DFT results

| Compound | Symmetry | Case | Functional | H–B bond length at the defect (64-site supercell, single k-point) [Å] | net μ_spin [μ_B] |
|---|---|---|---|---|---|
| zinc-blende SiGe | F-43m | B on Ge's site next to interstitial H, an ordered alloy, charge 0, C3v symmetry | r2SCAN | 1.351 | 0 |